DFT results

Calculations on Zr8O2N3 (space group C2/m, no. 12) with r²SCAN yield a compression modulus of 187 GPa.
Calculations on Ag2HgO2 (space group P43212) with r²SCAN yield a compression modulus of 54 GPa.
Calculations on Mg8Cu15GeO32 (space group P1, no. 1) with r²SCAN+U yield a compression modulus of 90 GPa.
With r²SCAN+U, we obtain for CrSrO4 (space group I4_1/a, no. 88) a compression modulus of 77 GPa.